Calculated properties

We ran r²SCAN on r²SCAN+rVV10 geometries on a Si atom (in C6H16NSi; bonded to N and 2 C, and to O of the surface) of the adsorbed product of the step O-H* + SiMe3(NEt2) → O-SiMe2(NEt2)* + CH4 on (101) surface of α-cristobalite SiO2 with a single-silanol density of 4.9 nm⁻² (coverage 0.61 × 10¹⁴ cm⁻²) (remark: the product may have lower forms) and found that its Q_Bader of Si (ground state) is 2.97 e, its QTAIM charge of Si in the presence of the core hole, including the hole's charge is 2.48 e and its change in adsorbate Bader electron population from the ground state to the core-hole state (overestimates electron transfer) is 0.21.
We ran r²SCAN on r²SCAN+rVV10 geometries on a surface Si atom (bonded to 3 Si, and to C of the adsorbate; 0.1 Å below the adsorbate-free surface's top heavy atom) beside reacted CF2 (turned into CHF2 (with H from the slab, on Si)) on hydrogen-passivated Si(100)-2×1 surface with a single H on every dimer atom (coverage 0.85 × 10¹⁴ cm⁻²) (remark: other products may be lower) and found that its Q_Bader of Si (ground state) is 0.55 e and its QTAIM charge of Si in the presence of the core hole, including the hole's charge is -0.71 e.